compound, symmetry, system, theory, V/N [Å³ per atom]
Ga4Al2P5Sb, Cm, +0.8% biaxial strain in the (010) plane, GFN1-xTB (tight binding), 23